Computed values

Within HSE06 on r2SCAN geometries, a Ga atom (bonded to 4 O; 3.55 Å from the defect) at an O vacancy holding two H (charge +2; as one H on metal and a hydroxyl; the missing O was bonded to 2 In and 1 Zn; nearest metals In at 2.0 Å, In at 2.3 Å, Zn at 2.7 Å, Ga at 3.4 Å and Ga at 3.6 Å) in amorphous InGaZnO₄ (remark: such values missed their lab check; a learned potential made the glass; the structure isn't a minimum in HSE06; the sign means little, as η is near 1) is found to have a quadrupole coupling C_Q of ⁷¹Ga of -17.4 MHz. Within HSE06 on r2SCAN geometries, a Ga atom (bonded to 4 O; 3.86 Å from the defect) at interstitial H (charge -1; as H on metal; nearest metals Ga at 1.5 Å, Ga at 2.3 Å, Ga at 3.0 Å, Ga at 3.4 Å and Ga at 3.5 Å) in amorphous Ga₂O₃ (remark: such values missed their lab check; a learned potential made the glass; usually not the lowest form at this charge; includes a lasting rearrangement of the glass) is found to have a quadrupole coupling C_Q of ⁷¹Ga of -13.5 MHz. A Ga atom (bonded to 4 O at 1.80 to 2.01 Å) in amorphous In-Ga-Zn-O (In:Ga:Zn = 1:3:2) (defect-free, melt-quenched sample 4) was studied in r2SCAN with semicore states (remark: such values missed their lab check; a learned potential made the glass), where its quadrupole coupling C_Q of ⁷¹Ga equals 32.1 MHz.